DFT results

Compound; Symmetry; Theory; Remark; Enthalpy of mixing ΔH_mix from the Pa-3 end members PbS2 and SnS2 [meV per atom]
PbSnS4; P21/c, monoclinic; HSE06; doubtful: the cell and its end members may not have kept one structure; -0.085
SnPb3S8; R-3; r²SCAN; doubtful: the cell and its end members may not have kept one structure; -0.491